DFT results

compound  space group  functional  ΔEf [eV per atom]
ordered Si0.5Ge0.5  P6_3/mmc, hexagonal  GGA-PBEsol  0.28